Calculated properties

1. chalcopyrite MgSiAs2, Sc incorporated on the Mg sublattice, substitution level 1/16: r²SCAN+rVV10 (remark: doubtful: the moment doesn't fit the electron count, so bands are partly filled on this k-mesh) total spin moment ms of the cell 0.750 Bohr magnetons, highest spin moment of any atom 0.368 Bohr magnetons